{"formula": "Nb2YB6", "case": "slab cut parallel to the (10-10) plane, thickness ≈ 14 Å, indexed as {11-20} in the underlying hexagonal cell", "xc": "DFT (PBEsol)", "cell length a [angstrom]": 3.442, "cell length b [angstrom]": 5.441, "⟨dNN⟩ [angstrom]": 2.002, "thickness between the outermost atoms [angstrom]": 12.58}
{"formula": "HgSn2SeTe2", "sg": "C2, #5", "xc": "DFT (PBEsol)", "cell length a [angstrom]": 7.376, "cell length b [angstrom]": 13.01, "unit cell dimension c [angstrom]": 4.348, "ρ_calc [g cm⁻³]": 7.606, "⟨dNN⟩ [angstrom]": 2.962, "avg. distance from Hg to its 6 NNs [angstrom]": 3.052}
{"formula": "LiNbO2", "sg": "P63/mmc", "case": "Cu substituting for Nb, 1 in 8", "xc": "DFT (r2SCAN)", "cell length a [angstrom]": 2.906, "unit cell dimension c [angstrom]": 10.35, "average of the 6 shortest interatomic distances from the doping site [angstrom]": 2.180, "lattice volume change on a per-atom basis [%]": -0.297}
{"formula": "Bi2Sb2SeTe5", "sg": "C2/m, #12", "xc": "rVV10", "cell length a [angstrom]": 7.587, "cell length b [angstrom]": 4.404, "unit cell dimension c [angstrom]": 20.56}